Computed values

MACE-MPA-0 (machine-learned potential) predicts that AgTe2Se (I4/mmm) has a shear modulus (Hill average) of 19.71 GPa, a Young's modulus (Hill average) of 52.29 GPa, a highest zone-centre vibration of the computed cell of 107.6 cm⁻¹, a Poisson's ratio (Hill average) of 0.326, a longitudinal speed of sound in a polycrystal of 3.317 km/s and a transverse speed of sound in a polycrystal of 1.684 km/s.